With DFT-r2SCAN, we obtain for crystalline Ir3Tc on amorphous ZrO2 (remark: a learned potential made the glass) a work function of the parted electrode of 5.349 eV and a unrelaxed work of separation of 1.717 J/m².